First-principles data

the (100) surface of rock salt (Fm-3m) ZnO, with water at a chemical potential of -1.5 eV from a free molecule's energy at 0 K, lowest termination found by r²SCAN+rVV10 (remark: not checked against measurements) -> specific surface energy 1.08 J m-2, water uptake per unit area 0 H2O per nm²